We ran r2SCAN on r2SCAN+rVV10 geometries on the reaction Ga-O + NH3 → Ga-NH2 + H-O of one molecule with one Ga-O bond in amorphous InGaZnO4 (at one 1.84 Å bond picked as typical, with the attacked Ga bonded to 4 O, and the leaving O to 2 Ga and 1 Zn at angles of 111° and 113° to the bond) (remark: barely checked against measurements; a learned potential made the glass; other bonds change too; probably about 0.2 eV too low, to judge by coupled cluster on molecules; the search is unsure in glasses with a metal; includes the molecule's move from another atom, where it may react more easily; the attacked bond doesn't fully break) and found that its ETS − E(lowest state of the molecule beside the bond) is 1.53 eV. When the recoil ejection of CuH from the surface of H/Cu(111) at a coverage of 9.1 atoms/nm² (CuH incl. shared ligands, outward surface-normal recoil of 5.359 eV (one trajectory), 9 Cu-Cu, 1 Cu-H, 2 H-Cu surface bonds, Cu 0.93 Å below the top atom, 0.66 nm² cell, 0 K, fragment: kicked atoms plus attached ligands, detached ones removed) is calculated with r2SCAN molecular dynamics, the sphere-projected magnetic moment of the leaving fragment at 13.99 fs is 0.00 Bohr magnetons, the sphere-projected magnetic moment of the leaving fragment at 27.11 fs is 0.00 Bohr magnetons, the sphere-projected magnetic moment of the leaving fragment at 40.23 fs is 0.00 Bohr magnetons, the sphere-projected magnetic moment of the leaving fragment at 55.63 fs is 0.00 Bohr magnetons, the sphere-projected magnetic moment of the leaving fragment at 75.43 fs is 0.00 Bohr magnetons and the sphere-projected magnetic moment of the leaving fragment at 99.63 fs is 0.00 Bohr magnetons.